First-principles data

When hexagonal Co(0001) grown on hexagonal ZnO(0001)A is calculated with r2SCAN+rVV10 (remark: this method failed a lab check: work of separation), the work of separation is 2.35 J/m2.
When rutile RuO2(100) grown on fluorite-type PtIn2(110) is calculated with r2SCAN+rVV10, the work of separation is 1.70 J/m2, the shortest nearest-neighbour distance across the interface is 2.09 Å and the contact potential difference V_CPD is 1.31 eV.